At the DFT-LDA level, cubic YRh3C [#221] (-1.5% uniaxial strain along [111]) (remark: without LO-TO splitting) shows a top zone-centre optical mode of 432 cm⁻¹.
At the PBE+D3 level, AuGa2 [Fm-3m] (remark: without LO-TO splitting) shows a top zone-centre optical mode of 153 cm⁻¹.
According to MACE-MPA-0 (machine-learned potential), tetragonal MoSiC2 [#115] (remark: without LO-TO splitting) has a top zone-centre optical mode of 706 cm⁻¹.
According to PET-OMAD-S (machine-learned potential), tetragonal bismuth oxyselenide [#139] (remark: without LO-TO splitting) has a top zone-centre optical mode of 410 cm⁻¹.